Simulation summary

crystal & symmetry & theory & remark & energy of formation [eV/atom] \\
\hline
Sr5Ta3SbO15 & P3m1 & MACE-MPA-0 (machine-learned potential) & - & -2.96 \\
tetragonal HfIrRhSn & I$\bar{4}$m2 & DFT (LDA) & doubtful: it includes the strain energy of another functional's geometry & -0.75 \\
Y2Sc4Al3InN10 & C2/m & DFT (r2SCAN) & - & -1.59 \\
rhombohedral SrPdGa$_2$ & R$\bar{3}$m & SevenNet-0 (machine-learned potential) & - & -0.63 \\